Simulation summary

## TaTiRu3Co3 in P-4m2
rVV10 results
electronic density of states near the Fermi level (within about 0.2 eV): 1.218 states/eV per atom